Relaxed structures from a DFT study of an adlayer of CH3 on Ir(100)

They can include metastable forms and reference structures, such as a clean host or a free molecule. Learned potentials proposed many of the starting structures, and made any amorphous part.

A slab (C15H45Ir80), relaxed in rev-vdW-DF2 with the first 48 atoms held:
140
Lattice="10.9144 0 0 0 10.9144 0 0 0 25" pbc="T T F"
Ir 0 0 6
Ir 2.729 0 6
Ir 5.457 0 6
Ir 8.186 0 6
Ir 0 2.729 6
Ir 2.729 2.729 6
Ir 5.457 2.729 6
Ir 8.186 2.729 6
Ir 0 5.457 6
Ir 2.729 5.457 6
Ir 5.457 5.457 6
Ir 8.186 5.457 6
Ir 0 8.186 6
Ir 2.729 8.186 6
Ir 5.457 8.186 6
Ir 8.186 8.186 6
Ir 1.364 1.364 7.929
Ir 4.093 1.364 7.929
Ir 6.822 1.364 7.929
Ir 9.55 1.364 7.929
Ir 1.364 4.093 7.929
Ir 4.093 4.093 7.929
Ir 6.822 4.093 7.929
Ir 9.55 4.093 7.929
Ir 1.364 6.822 7.929
Ir 4.093 6.822 7.929
Ir 6.822 6.822 7.929
Ir 9.55 6.822 7.929
Ir 1.364 9.55 7.929
Ir 4.093 9.55 7.929
Ir 6.822 9.55 7.929
Ir 9.55 9.55 7.929
Ir 0 0 9.859
Ir 2.729 0 9.859
Ir 5.457 0 9.859
Ir 8.186 0 9.859
Ir 0 2.729 9.859
Ir 2.729 2.729 9.859
Ir 5.457 2.729 9.859
Ir 8.186 2.729 9.859
Ir 0 5.457 9.859
Ir 2.729 5.457 9.859
Ir 5.457 5.457 9.859
Ir 8.186 5.457 9.859
Ir 0 8.186 9.859
Ir 2.729 8.186 9.859
Ir 5.457 8.186 9.859
Ir 8.186 8.186 9.859
Ir 1.373 1.372 11.84
Ir 9.547 1.371 11.843
Ir 1.378 4.086 11.808
Ir 4.106 4.059 11.813
Ir 6.819 4.072 11.806
Ir 9.546 4.083 11.803
Ir 1.372 6.819 11.808
Ir 4.106 6.835 11.803
Ir 9.523 6.838 11.811
Ir 6.809 6.853 11.821
Ir 1.374 9.555 11.836
Ir 9.537 9.561 11.838
Ir 4.102 1.353 11.853
Ir 6.834 1.358 11.865
Ir 4.088 9.548 11.85
Ir 6.819 9.55 11.868
Ir 2.673 5.436 13.62
Ir 8.209 5.446 13.587
Ir 10.879 5.5 13.628
Ir 0.001 8.211 13.625
Ir 5.448 0.009 13.71
Ir 10.913 0.059 13.662
Ir 2.748 2.706 13.69
Ir 5.497 2.738 13.701
Ir 8.244 2.739 13.725
Ir 0.048 2.815 13.694
Ir 5.436 5.448 13.711
Ir 2.697 8.107 13.708
Ir 5.423 8.192 13.703
Ir 2.719 10.869 13.712
Ir 8.194 10.891 13.718
Ir 8.193 8.16 13.759
C 4.132 5.286 15.323
C 6.706 5.636 15.337
H 7.79 5.232 15.371
H 2.944 5.274 15.383
C 10.404 5.845 15.64
H 6.763 6.668 15.583
C 0.084 8.656 15.629
C 10.912 0.547 15.689
C 0.323 3.38 15.709
H 10.017 6.83 15.707
H 0.942 9.279 15.738
C 5.339 0.186 15.771
C 2.832 2.589 15.761
C 8.47 2.832 15.811
C 5.756 2.895 15.764
H 1.131 4.087 15.847
H 4.333 4.342 15.789
C 2.475 7.572 15.762
C 5.292 8.257 15.775
H 10.115 9.228 15.813
C 2.707 10.57 15.777
C 8.187 10.68 15.791
H 0.931 1.037 15.895
H 10.074 1.18 15.922
H 1.694 6.831 15.902
C 8.247 7.887 15.89
H 4.643 0.96 16.038
H 3.725 2.062 16.046
H 6.463 3.657 16.004
H 9.627 5.189 16.035
H 4.363 6.079 16.023
H 3.41 9.798 16.034
H 6.166 1.97 16.119
H 10.333 3.827 16.052
H 4.342 8.653 16.102
H 6.059 8.932 16.13
H 7.404 10.005 16.106
H 6.307 0.437 16.174
H 8.033 0.742 16.241
H 2.006 2.025 16.161
H 9.383 2.386 16.172
H 8.452 3.856 16.204
H 6.328 5.11 16.22
H 8.461 6.872 16.206
H 3.382 7.18 16.18
H 1.753 10.299 16.206
H 9.12 10.308 16.189
H 3.001 0.556 16.295
H 7.67 2.306 16.31
H 0.477 2.516 16.34
H 2.817 3.559 16.26
H 0.382 5.738 16.265
H 5.422 7.3 16.283
H 0.159 7.826 16.321
H 7.303 8.147 16.346
H 5.011 10.21 16.275
H 10.855 10.599 16.343
H 4.867 3.065 16.364
H 2.239 8.45 16.351
H 8.969 8.513 16.392

A slab (C15H45Ir80), relaxed in rev-vdW-DF2 with the first 48 atoms held:
140
Lattice="10.9144 0 0 0 10.9144 0 0 0 25" pbc="T T F"
Ir 0 0 6
Ir 2.729 0 6
Ir 5.457 0 6
Ir 8.186 0 6
Ir 0 2.729 6
Ir 2.729 2.729 6
Ir 5.457 2.729 6
Ir 8.186 2.729 6
Ir 0 5.457 6
Ir 2.729 5.457 6
Ir 5.457 5.457 6
Ir 8.186 5.457 6
Ir 0 8.186 6
Ir 2.729 8.186 6
Ir 5.457 8.186 6
Ir 8.186 8.186 6
Ir 1.364 1.364 7.929
Ir 4.093 1.364 7.929
Ir 6.822 1.364 7.929
Ir 9.55 1.364 7.929
Ir 1.364 4.093 7.929
Ir 4.093 4.093 7.929
Ir 6.822 4.093 7.929
Ir 9.55 4.093 7.929
Ir 1.364 6.822 7.929
Ir 4.093 6.822 7.929
Ir 6.822 6.822 7.929
Ir 9.55 6.822 7.929
Ir 1.364 9.55 7.929
Ir 4.093 9.55 7.929
Ir 6.822 9.55 7.929
Ir 9.55 9.55 7.929
Ir 0 0 9.859
Ir 2.729 0 9.859
Ir 5.457 0 9.859
Ir 8.186 0 9.859
Ir 0 2.729 9.859
Ir 2.729 2.729 9.859
Ir 5.457 2.729 9.859
Ir 8.186 2.729 9.859
Ir 0 5.457 9.859
Ir 2.729 5.457 9.859
Ir 5.457 5.457 9.859
Ir 8.186 5.457 9.859
Ir 0 8.186 9.859
Ir 2.729 8.186 9.859
Ir 5.457 8.186 9.859
Ir 8.186 8.186 9.859
Ir 1.349 1.381 11.822
Ir 4.057 1.379 11.809
Ir 6.811 1.4 11.814
Ir 9.54 1.386 11.831
Ir 1.366 4.077 11.817
Ir 9.525 4.089 11.835
Ir 1.423 6.807 11.799
Ir 4.118 6.818 11.842
Ir 6.836 6.84 11.843
Ir 9.532 6.814 11.775
Ir 1.395 9.521 11.797
Ir 4.08 9.523 11.811
Ir 9.555 9.548 11.794
Ir 6.823 9.557 11.812
Ir 4.088 4.085 11.86
Ir 6.817 4.111 11.866
Ir 5.471 0.01 13.579
Ir 0.007 5.493 13.647
Ir 0.017 8.179 13.559
Ir 10.857 10.898 13.598
Ir 8.143 0.034 13.657
Ir 5.424 2.713 13.705
Ir 8.145 2.768 13.72
Ir 5.472 5.489 13.698
Ir 8.2 5.526 13.713
Ir 2.776 8.139 13.729
Ir 5.52 8.222 13.701
Ir 8.286 8.26 13.723
Ir 2.681 2.601 13.8
Ir 2.77 5.459 13.765
Ir 2.659 10.854 13.769
Ir 10.815 2.598 13.903
H 2.034 4.047 14.407
C 10.816 4.175 15.153
H 5.146 0.245 15.321
C 0.27 6.661 15.347
C 1.271 10.443 15.334
C 4.043 10.743 15.314
H 0.355 7.804 15.364
H 0.101 10.672 15.361
H 1.249 9.41 15.634
C 7.694 0.08 15.695
H 9.899 4.325 15.691
C 5.525 5.736 15.749
C 9.013 8.62 15.729
H 4.157 9.742 15.661
C 5.287 2.469 15.775
C 8.015 3.029 15.789
C 8.249 5.799 15.801
H 1.219 6.368 15.755
C 5.827 8.466 15.773
H 9.631 9.513 15.819
H 6.934 0.809 15.935
C 10.545 1.91 15.938
C 2.462 2.469 15.908
H 0.705 4.221 15.877
C 2.832 5.22 15.884
C 2.796 8.15 15.861
H 9.715 1.219 15.953
H 7.115 3.58 16.007
H 6.326 6.381 16.031
H 7.303 10.036 15.968
H 4.49 1.817 16.061
H 3.662 4.566 16.101
H 4.622 6.198 16.104
H 10.404 6.461 16.072
H 7.959 6.798 16.099
H 9.561 7.788 16.136
H 6.751 7.992 16.082
H 5.867 9.5 16.098
H 1.546 0.131 16.206
H 3.706 0.449 16.15
H 6.186 2.077 16.228
H 5.084 3.429 16.247
H 8.836 3.572 16.23
H 3.627 7.543 16.186
H 8.58 0.242 16.317
H 0.522 1.419 16.281
H 2.452 1.444 16.262
H 7.995 2.07 16.291
H 1.558 2.928 16.279
H 1.95 4.767 16.327
H 5.67 4.788 16.266
H 7.571 5.104 16.266
H 9.215 5.607 16.265
H 1.897 7.744 16.324
H 5.04 7.995 16.349
H 2.928 9.121 16.33
H 3.28 2.976 16.398
H 2.971 6.151 16.412
H 8.162 8.749 16.397
H 10.343 2.706 16.659

A slab (C15H45Ir80), relaxed in rev-vdW-DF2 with the first 48 atoms held:
140
Lattice="10.9144 0 0 0 10.9144 0 0 0 25" pbc="T T F"
Ir 0 0 6
Ir 2.729 0 6
Ir 5.457 0 6
Ir 8.186 0 6
Ir 0 2.729 6
Ir 2.729 2.729 6
Ir 5.457 2.729 6
Ir 8.186 2.729 6
Ir 0 5.457 6
Ir 2.729 5.457 6
Ir 5.457 5.457 6
Ir 8.186 5.457 6
Ir 0 8.186 6
Ir 2.729 8.186 6
Ir 5.457 8.186 6
Ir 8.186 8.186 6
Ir 1.364 1.364 7.929
Ir 4.093 1.364 7.929
Ir 6.822 1.364 7.929
Ir 9.55 1.364 7.929
Ir 1.364 4.093 7.929
Ir 4.093 4.093 7.929
Ir 6.822 4.093 7.929
Ir 9.55 4.093 7.929
Ir 1.364 6.822 7.929
Ir 4.093 6.822 7.929
Ir 6.822 6.822 7.929
Ir 9.55 6.822 7.929
Ir 1.364 9.55 7.929
Ir 4.093 9.55 7.929
Ir 6.822 9.55 7.929
Ir 9.55 9.55 7.929
Ir 0 0 9.859
Ir 2.729 0 9.859
Ir 5.457 0 9.859
Ir 8.186 0 9.859
Ir 0 2.729 9.859
Ir 2.729 2.729 9.859
Ir 5.457 2.729 9.859
Ir 8.186 2.729 9.859
Ir 0 5.457 9.859
Ir 2.729 5.457 9.859
Ir 5.457 5.457 9.859
Ir 8.186 5.457 9.859
Ir 0 8.186 9.859
Ir 2.729 8.186 9.859
Ir 5.457 8.186 9.859
Ir 8.186 8.186 9.859
Ir 1.377 1.377 11.806
Ir 4.089 1.396 11.81
Ir 6.827 1.379 11.823
Ir 9.548 1.354 11.832
Ir 1.349 4.091 11.839
Ir 4.077 4.095 11.843
Ir 9.534 4.074 11.845
Ir 1.354 6.831 11.848
Ir 4.084 6.821 11.843
Ir 6.81 6.823 11.845
Ir 9.547 6.822 11.844
Ir 1.378 9.532 11.81
Ir 4.09 9.537 11.795
Ir 6.83 9.549 11.813
Ir 9.557 9.545 11.828
Ir 6.808 4.086 11.852
Ir 5.515 0 13.604
Ir 10.903 10.9 13.617
Ir 2.77 0.006 13.704
Ir 5.448 2.723 13.712
Ir 8.19 2.726 13.723
Ir 10.904 2.666 13.703
Ir 2.712 2.753 13.694
Ir 10.874 5.432 13.667
Ir 2.663 5.486 13.688
Ir 5.395 5.451 13.693
Ir 8.136 5.462 13.67
Ir 0.027 8.203 13.719
Ir 2.766 8.198 13.702
Ir 5.484 8.217 13.675
Ir 8.216 8.176 13.684
Ir 8.179 10.901 13.694
C 4.113 0.147 15.299
H 5.307 0.081 15.361
H 0.398 10.817 15.421
C 1.55 10.844 15.361
C 10.824 2.158 15.746
C 10.594 5.132 15.69
C 5.008 5.381 15.739
C 7.73 5.517 15.71
C 2.251 5.721 15.719
C 8.458 8.028 15.734
C 5.7 8.565 15.717
H 3.96 1.104 15.751
C 5.487 2.542 15.797
C 8.294 2.78 15.793
C 2.625 2.911 15.759
H 9.699 4.56 15.784
C 2.994 8.181 15.768
C 0.097 8.48 15.802
C 8.017 10.9 15.784
H 10.172 1.31 15.924
H 7.026 6.305 15.904
H 1.407 6.375 15.864
H 9.143 7.227 15.932
H 6.527 9.23 15.863
H 1.791 9.938 15.881
H 1.802 0.753 16.011
H 7.299 4.568 15.966
H 4.203 4.703 15.954
H 3.848 7.59 16.046
H 3.91 10.297 16.038
H 7.375 0.789 16.13
H 6.074 1.676 16.099
H 1.666 3.305 16.051
H 3.379 3.582 16.148
H 4.741 6.375 16.077
H 8.867 8.943 16.116
H 10.376 9.313 16.1
H 9.016 0.099 16.23
H 0.858 1.884 16.152
H 8.73 1.883 16.179
H 7.327 2.867 16.246
H 5.917 3.446 16.204
H 8.875 3.591 16.202
H 0.479 4.573 16.151
H 2.035 4.778 16.179
H 3.108 6.102 16.238
H 10.481 6.073 16.228
H 5.88 7.621 16.238
H 1.064 8.711 16.189
H 4.859 9.032 16.193
H 3.116 9.152 16.235
H 7.612 10.001 16.223
H 2.75 1.962 16.29
H 4.535 2.455 16.293
H 10.481 3.007 16.323
H 5.846 5.076 16.347
H 8.604 5.676 16.328
H 10.694 7.595 16.348
H 2.151 7.726 16.252
H 7.544 7.826 16.264

A slab (C16H48Ir80), relaxed in rev-vdW-DF2 with the first 48 atoms held:
144
Lattice="10.9144 0 0 0 10.9144 0 0 0 25" pbc="T T F"
Ir 0 0 6
Ir 2.729 0 6
Ir 5.457 0 6
Ir 8.186 0 6
Ir 0 2.729 6
Ir 2.729 2.729 6
Ir 5.457 2.729 6
Ir 8.186 2.729 6
Ir 0 5.457 6
Ir 2.729 5.457 6
Ir 5.457 5.457 6
Ir 8.186 5.457 6
Ir 0 8.186 6
Ir 2.729 8.186 6
Ir 5.457 8.186 6
Ir 8.186 8.186 6
Ir 1.364 1.364 7.929
Ir 4.093 1.364 7.929
Ir 6.822 1.364 7.929
Ir 9.55 1.364 7.929
Ir 1.364 4.093 7.929
Ir 4.093 4.093 7.929
Ir 6.822 4.093 7.929
Ir 9.55 4.093 7.929
Ir 1.364 6.822 7.929
Ir 4.093 6.822 7.929
Ir 6.822 6.822 7.929
Ir 9.55 6.822 7.929
Ir 1.364 9.55 7.929
Ir 4.093 9.55 7.929
Ir 6.822 9.55 7.929
Ir 9.55 9.55 7.929
Ir 0 0 9.859
Ir 2.729 0 9.859
Ir 5.457 0 9.859
Ir 8.186 0 9.859
Ir 0 2.729 9.859
Ir 2.729 2.729 9.859
Ir 5.457 2.729 9.859
Ir 8.186 2.729 9.859
Ir 0 5.457 9.859
Ir 2.729 5.457 9.859
Ir 5.457 5.457 9.859
Ir 8.186 5.457 9.859
Ir 0 8.186 9.859
Ir 2.729 8.186 9.859
Ir 5.457 8.186 9.859
Ir 8.186 8.186 9.859
Ir 1.392 1.366 11.803
Ir 4.073 1.367 11.836
Ir 6.849 1.366 11.803
Ir 9.53 1.367 11.836
Ir 1.386 4.078 11.799
Ir 4.074 4.105 11.827
Ir 6.843 4.078 11.799
Ir 9.532 4.105 11.827
Ir 1.392 6.823 11.803
Ir 4.074 6.824 11.836
Ir 6.849 6.823 11.803
Ir 9.531 6.824 11.836
Ir 1.386 9.535 11.799
Ir 6.843 9.535 11.799
Ir 4.075 9.562 11.826
Ir 9.532 9.562 11.826
Ir 0.071 0.008 13.58
Ir 5.529 0.008 13.58
Ir 0.024 2.737 13.639
Ir 5.481 2.737 13.639
Ir 0.073 5.465 13.58
Ir 5.53 5.465 13.58
Ir 0.024 8.194 13.638
Ir 5.481 8.194 13.638
Ir 2.721 2.712 13.727
Ir 8.178 2.712 13.727
Ir 2.721 8.17 13.727
Ir 8.178 8.17 13.727
Ir 2.845 0.087 14.098
Ir 8.302 0.087 14.098
Ir 2.848 5.545 14.097
Ir 8.306 5.545 14.097
H 3.605 4.048 14.423
H 9.062 4.048 14.423
H 3.611 9.507 14.419
H 9.068 9.507 14.419
C 1.141 0.014 15.26
C 6.598 0.014 15.26
C 1.145 5.473 15.259
C 6.602 5.473 15.259
C 5.337 2.881 15.699
C 10.794 2.881 15.699
C 5.337 8.333 15.698
C 10.794 8.333 15.698
C 2.593 2.624 15.809
C 8.05 2.624 15.809
C 2.593 8.086 15.808
C 8.05 8.086 15.808
H 0.94 0.885 15.876
H 6.397 0.885 15.876
H 4.646 3.666 15.943
H 10.104 3.666 15.943
H 1.067 4.605 15.899
H 6.524 4.605 15.899
H 0.944 6.345 15.874
H 6.401 6.345 15.874
H 4.651 9.123 15.941
H 10.109 9.123 15.941
H 1.06 10.059 15.898
H 6.517 10.059 15.898
H 1.88 1.9 16.149
H 4.995 1.922 16.074
H 7.338 1.9 16.149
H 10.452 1.922 16.074
H 1.885 7.358 16.148
H 4.988 7.375 16.069
H 7.342 7.358 16.148
H 10.445 7.375 16.068
C 3.506 0.061 16.167
C 8.963 0.061 16.167
H 0.775 3.107 16.241
H 6.232 3.107 16.241
H 2.294 3.602 16.155
H 7.751 3.602 16.155
C 3.508 5.519 16.166
C 8.966 5.519 16.166
H 0.775 8.553 16.243
H 6.232 8.553 16.243
H 2.289 9.063 16.154
H 7.746 9.064 16.154
H 4.51 0.467 16.257
H 9.967 0.467 16.257
H 3.518 2.377 16.292
H 8.975 2.377 16.292
H 4.519 5.91 16.255
H 9.977 5.91 16.255
H 3.519 7.844 16.293
H 8.976 7.845 16.293
H 3.53 4.519 16.585
H 8.987 4.519 16.585
H 3.542 9.974 16.582
H 8.999 9.974 16.581
H 2.83 0.609 16.823
H 8.286 0.609 16.823
H 2.841 6.08 16.82
H 8.298 6.08 16.82

A slab (C16H48Ir80), relaxed in rev-vdW-DF2 with the first 48 atoms held:
144
Lattice="10.9144 0 0 0 10.9144 0 0 0 25" pbc="T T F"
Ir 0 0 6
Ir 2.729 0 6
Ir 5.457 0 6
Ir 8.186 0 6
Ir 0 2.729 6
Ir 2.729 2.729 6
Ir 5.457 2.729 6
Ir 8.186 2.729 6
Ir 0 5.457 6
Ir 2.729 5.457 6
Ir 5.457 5.457 6
Ir 8.186 5.457 6
Ir 0 8.186 6
Ir 2.729 8.186 6
Ir 5.457 8.186 6
Ir 8.186 8.186 6
Ir 1.364 1.364 7.929
Ir 4.093 1.364 7.929
Ir 6.822 1.364 7.929
Ir 9.55 1.364 7.929
Ir 1.364 4.093 7.929
Ir 4.093 4.093 7.929
Ir 6.822 4.093 7.929
Ir 9.55 4.093 7.929
Ir 1.364 6.822 7.929
Ir 4.093 6.822 7.929
Ir 6.822 6.822 7.929
Ir 9.55 6.822 7.929
Ir 1.364 9.55 7.929
Ir 4.093 9.55 7.929
Ir 6.822 9.55 7.929
Ir 9.55 9.55 7.929
Ir 0 0 9.859
Ir 2.729 0 9.859
Ir 5.457 0 9.859
Ir 8.186 0 9.859
Ir 0 2.729 9.859
Ir 2.729 2.729 9.859
Ir 5.457 2.729 9.859
Ir 8.186 2.729 9.859
Ir 0 5.457 9.859
Ir 2.729 5.457 9.859
Ir 5.457 5.457 9.859
Ir 8.186 5.457 9.859
Ir 0 8.186 9.859
Ir 2.729 8.186 9.859
Ir 5.457 8.186 9.859
Ir 8.186 8.186 9.859
Ir 1.361 1.367 11.835
Ir 4.09 1.364 11.835
Ir 6.818 1.367 11.835
Ir 9.547 1.364 11.835
Ir 1.367 4.093 11.835
Ir 4.096 4.095 11.835
Ir 6.824 4.093 11.835
Ir 9.553 4.095 11.835
Ir 1.361 6.824 11.835
Ir 4.09 6.822 11.835
Ir 6.818 6.824 11.835
Ir 9.547 6.822 11.835
Ir 1.367 9.55 11.835
Ir 4.096 9.552 11.835
Ir 6.824 9.55 11.835
Ir 9.553 9.552 11.835
Ir 2.724 0.037 13.677
Ir 8.182 0.037 13.676
Ir 5.453 2.695 13.679
Ir 10.91 2.695 13.679
Ir 2.732 2.766 13.677
Ir 8.189 2.765 13.677
Ir 0.003 5.424 13.679
Ir 5.46 5.424 13.679
Ir 2.724 5.494 13.677
Ir 8.182 5.494 13.677
Ir 2.732 8.223 13.677
Ir 5.453 8.152 13.679
Ir 8.189 8.223 13.677
Ir 10.91 8.152 13.679
Ir 0.003 10.881 13.679
Ir 5.46 10.881 13.679
C 2.637 0.359 15.719
C 8.094 0.359 15.719
C 5.366 2.385 15.723
C 10.823 2.385 15.723
C 2.818 3.088 15.72
C 8.275 3.088 15.719
C 0.088 5.114 15.723
C 5.546 5.114 15.723
C 2.637 5.816 15.719
C 8.094 5.816 15.719
C 5.366 7.842 15.723
C 10.823 7.842 15.723
C 2.818 8.545 15.72
C 8.275 8.545 15.719
C 0.088 10.571 15.723
C 5.546 10.571 15.723
H 1.907 1.123 15.879
H 7.364 1.123 15.879
H 4.638 1.621 15.889
H 10.095 1.621 15.889
H 3.547 3.851 15.88
H 9.005 3.851 15.88
H 0.816 4.35 15.89
H 6.274 4.349 15.89
H 1.906 6.58 15.879
H 7.364 6.58 15.879
H 4.638 7.078 15.889
H 10.095 7.078 15.889
H 3.547 9.308 15.88
H 9.005 9.309 15.88
H 0.816 9.807 15.89
H 6.274 9.807 15.89
H 3.592 0.69 16.098
H 9.049 0.69 16.098
H 0.864 2.06 16.109
H 6.321 2.06 16.109
H 1.862 3.419 16.097
H 7.319 3.419 16.097
H 4.59 4.788 16.108
H 10.047 4.788 16.107
H 3.592 6.147 16.098
H 9.049 6.147 16.098
H 0.864 7.517 16.109
H 6.321 7.517 16.109
H 1.862 8.876 16.097
H 7.319 8.876 16.097
H 4.59 10.246 16.107
H 10.047 10.246 16.108
H 0.381 0.501 16.321
H 5.838 0.501 16.32
H 3.106 2.246 16.323
H 8.562 2.246 16.323
H 5.072 3.23 16.32
H 10.53 3.23 16.32
H 2.348 4.974 16.323
H 7.806 4.974 16.323
H 0.381 5.958 16.32
H 5.838 5.958 16.321
H 3.105 7.703 16.324
H 8.562 7.703 16.323
H 5.073 8.687 16.32
H 10.53 8.687 16.32
H 2.348 10.431 16.323
H 7.806 10.431 16.323

A slab (C16H48Ir80), relaxed in rev-vdW-DF2 with the first 48 atoms held:
144
Lattice="10.9144 0 0 0 10.9144 0 0 0 25" pbc="T T F"
Ir 0 0 6
Ir 2.729 0 6
Ir 5.457 0 6
Ir 8.186 0 6
Ir 0 2.729 6
Ir 2.729 2.729 6
Ir 5.457 2.729 6
Ir 8.186 2.729 6
Ir 0 5.457 6
Ir 2.729 5.457 6
Ir 5.457 5.457 6
Ir 8.186 5.457 6
Ir 0 8.186 6
Ir 2.729 8.186 6
Ir 5.457 8.186 6
Ir 8.186 8.186 6
Ir 1.364 1.364 7.929
Ir 4.093 1.364 7.929
Ir 6.822 1.364 7.929
Ir 9.55 1.364 7.929
Ir 1.364 4.093 7.929
Ir 4.093 4.093 7.929
Ir 6.822 4.093 7.929
Ir 9.55 4.093 7.929
Ir 1.364 6.822 7.929
Ir 4.093 6.822 7.929
Ir 6.822 6.822 7.929
Ir 9.55 6.822 7.929
Ir 1.364 9.55 7.929
Ir 4.093 9.55 7.929
Ir 6.822 9.55 7.929
Ir 9.55 9.55 7.929
Ir 0 0 9.859
Ir 2.729 0 9.859
Ir 5.457 0 9.859
Ir 8.186 0 9.859
Ir 0 2.729 9.859
Ir 2.729 2.729 9.859
Ir 5.457 2.729 9.859
Ir 8.186 2.729 9.859
Ir 0 5.457 9.859
Ir 2.729 5.457 9.859
Ir 5.457 5.457 9.859
Ir 8.186 5.457 9.859
Ir 0 8.186 9.859
Ir 2.729 8.186 9.859
Ir 5.457 8.186 9.859
Ir 8.186 8.186 9.859
Ir 1.367 1.363 11.835
Ir 4.096 1.365 11.835
Ir 6.824 1.363 11.835
Ir 9.553 1.365 11.835
Ir 1.361 4.094 11.835
Ir 4.09 4.092 11.835
Ir 6.818 4.094 11.835
Ir 9.547 4.092 11.835
Ir 1.367 6.82 11.835
Ir 4.096 6.822 11.835
Ir 6.825 6.82 11.835
Ir 9.553 6.822 11.835
Ir 4.09 9.549 11.835
Ir 9.547 9.549 11.835
Ir 1.361 9.551 11.835
Ir 6.819 9.551 11.835
Ir 2.732 0.035 13.678
Ir 8.189 0.035 13.678
Ir 0.004 2.693 13.677
Ir 5.461 2.693 13.677
Ir 2.724 2.764 13.678
Ir 8.182 2.764 13.678
Ir 5.453 5.422 13.677
Ir 10.91 5.422 13.677
Ir 2.732 5.492 13.677
Ir 8.19 5.492 13.678
Ir 0.004 8.15 13.677
Ir 2.725 8.221 13.677
Ir 5.461 8.15 13.677
Ir 8.182 8.221 13.678
Ir 5.453 10.879 13.677
Ir 10.91 10.879 13.677
C 2.819 0.351 15.722
C 8.276 0.351 15.721
C 0.09 2.375 15.721
C 5.548 2.375 15.72
C 2.638 3.079 15.721
C 8.094 3.079 15.721
C 5.366 5.104 15.721
C 10.824 5.104 15.72
C 2.819 5.808 15.721
C 8.276 5.808 15.721
C 0.09 7.832 15.72
C 5.548 7.832 15.721
C 2.638 8.537 15.721
C 8.095 8.537 15.721
C 5.366 10.561 15.72
C 10.823 10.561 15.721
H 3.546 1.117 15.885
H 9.003 1.117 15.884
H 0.817 1.609 15.883
H 6.274 1.609 15.882
H 1.911 3.845 15.884
H 7.368 3.845 15.884
H 4.639 4.337 15.883
H 10.097 4.338 15.883
H 3.545 6.574 15.884
H 9.002 6.574 15.885
H 0.818 7.067 15.883
H 6.275 7.067 15.883
H 1.911 9.303 15.884
H 7.369 9.303 15.885
H 4.64 9.795 15.883
H 10.097 9.794 15.882
H 1.862 0.675 16.104
H 7.32 0.674 16.104
H 4.59 2.05 16.101
H 10.048 2.051 16.102
H 3.594 3.403 16.104
H 9.051 3.403 16.104
H 0.866 4.778 16.101
H 6.323 4.779 16.102
H 1.862 6.132 16.103
H 7.319 6.132 16.103
H 4.591 7.507 16.102
H 10.049 7.507 16.102
H 3.595 8.861 16.103
H 9.052 8.861 16.103
H 0.866 10.236 16.103
H 6.323 10.236 16.102
H 5.074 0.49 16.32
H 10.531 0.49 16.32
H 2.345 2.235 16.319
H 7.801 2.235 16.319
H 0.383 3.219 16.32
H 5.84 3.219 16.32
H 3.111 4.964 16.319
H 8.568 4.964 16.319
H 5.074 5.947 16.32
H 10.533 5.947 16.319
H 2.345 7.693 16.319
H 7.803 7.693 16.319
H 0.382 8.676 16.319
H 5.839 8.676 16.319
H 3.112 10.421 16.319
H 8.569 10.421 16.319
